DFT results

amorphous InGaZnO<sub>4</sub> with a low mass density of 4.75 g cm⁻³, Ga atom (bonded to 5 O at 1.86 to 2.17 Å), melt-quench model no. 7, without defects by r²SCAN with semicore states (remark: such values missed their lab check; a learned potential made the glass) -> ⁷¹Ga QCC (C_Q) 15.6 MHz